Calculations on a neutral Ta vacancy (14-fold site) in Ta4Cr3 (P6/mmm) (28-atom cell) with SCAN yield a density of states within about 0.4 eV of the Fermi energy of 0.853 states/eV per atom.
With mBEEF, we obtain for gold replacing iridium (AuIr) (site 1 of 2) in Al2NiIr2MnTi2 (P-4m2) (1/8 substitution) (remark: doubtful: it includes the strain energy of another functional's geometry) a substitution energy E_sub of 1.32 eV.